Simulation summary

- low-cristobalite SiO2 (101) facet terminated by single silanols at 4.9/nm², surface O atom (bonded to Si, and to Sb of the adsorbate; 0.4 Å below the adsorbate-free surface's top heavy atom) beside the adsorbed product of the step O-Sb(NMe2)2* + H2O → O-Sb(NMe2)(OH)* + HNMe2 (earlier: Sb(NMe2)3 binds at O-H and loses NMe2 as HNMe2), coverage 0.61 per nm²: r2SCAN+rVV10 (remark: the product may have lower forms) bond length O-Si 1.61 Å, bond length O-Sb (to the adsorbate) 1.95 Å